According to HSE06, a Mg vacancy adjacent to Na substituting for Mg in periclase (MgO) (charge state +1, spin S = 2, roughly C2v local symmetry) has a summed spin population Σρ(Mg) of -0.06 electrons, a summed spin population Σρ(Na) of 0.00 electrons and a summed spin population Σρ(O) of 4.06 electrons.